Calculated properties

trigonal RuNi(11-20) surface in #156, 7.9 Å slab; r²SCAN+rVV10; surface energy 3.29 J m⁻²
triclinic AuCuSn3(100) surface in #2, 7.7 Å slab; hybrid DFT (HSE06) (remark: doubtful: it includes the strain energy of another functional's geometry); surface energy 0.49 J m⁻²
TiNb in P4/mmm, (110) surface, 14.5 Å film; vdW-DF-cx (remark: doubtful: it includes the strain energy of another functional's geometry); surface energy 2.32 J m⁻²
tetragonal K2CdGeSe4(100) surface in #82, 3.8 Å slab; DFT (r2SCAN); surface energy 0.29 J m⁻²
monoclinic YPt2In(100) surface in #11, 10.5 Å slab; WC (remark: doubtful: it includes the strain energy of another functional's geometry); surface energy 1.08 J m⁻²
orthorhombic V5Al(100) surface in #65, 8.6 Å slab; r²SCAN+D3(BJ)-ATM; surface energy 2.91 J m⁻²
monoclinic Sc3AsTe3(010) surface in #11, 9.9 Å slab; SevenNet-0 (machine-learned potential); surface energy 0.56 J m⁻²
tetragonal V3Rh2(101) surface in #139, 8.6 Å slab; DFT (r2SCAN); surface energy 2.93 J m⁻²
SrZnGa in P63/mmc, (11-20) surface, 4.5 Å film; PET-OMat-S (machine-learned potential); surface energy 0.71 J m⁻²
hexagonal Ti2CSb(10-10) surface in #194, 11.1 Å slab; DFT (r2SCAN); surface energy 2.16 J m⁻²
monoclinic BaMnAs2O8(110) surface in #12, 8.9 Å slab; DFT (r2SCAN) (remark: not the ground state); surface energy 0.97 J m⁻²
Sc2CoSi2 in P4/mbm, (100) surface, 6.1 Å film; hybrid DFT (HSE06) (remark: doubtful: it includes the strain energy of another functional's geometry); surface energy 1.90 J m⁻²
monoclinic Ag2HgGeSe3Te(010) surface in #8, 8.4 Å slab; DFT-LDA (remark: doubtful: it includes the strain energy of another functional's geometry); surface energy 0.43 J m⁻²
rhombohedral Ti2Cr2C3N(11-20) surface in #166, 4.4 Å slab; SevenNet-l3i5 (machine-learned potential); surface energy 2.68 J m⁻²
Ba2CN2Br2 in C2/m, (010) surface, 9.2 Å film; DFT (PBEsol); surface energy 0.33 J m⁻²
orthorhombic Ag2NiGaF8(010) surface in #65, 3.7 Å slab; r²SCAN+rVV10 (remark: doubtful: it includes the strain energy of another functional's geometry); surface energy 0.31 J m⁻²